Computed values

When Mg1 O3 Zn2 (P3m1) (biaxially strained by -1% in the (0001) plane) is calculated with rigid-ion Morse (force field), the energy relative to the unstrained cell is 1.284 meV/atom and the mean in-plane stress, positive in tension is -1.785 GPa.
When Ag3 Bi2 Sb1 Se6 (P-3m1) (under +3.6% shear between [1-100] and [0001]) is calculated with r2SCAN, the energy relative to the unstrained cell is 2.103 meV/atom and the shear stress is 0.775 GPa.
When zinc-blende SiGe (F-43m) (biaxially strained by -1.5% in the (001) plane) is calculated with PET-OMAD-S (machine-learned potential), the energy relative to the unstrained cell is 3.931 meV/atom and the mean in-plane stress, positive in tension is -2.021 GPa.
We ran SevenNet-l3i5 (machine-learned potential) on Al2 La1 O6 Y1 (P4/mmm) (ε_[001] = +1.6%, uniaxial) and found that its energy relative to the unstrained cell is 1.982 meV/atom and its uniaxial stress, positive in tension is 3.715 GPa.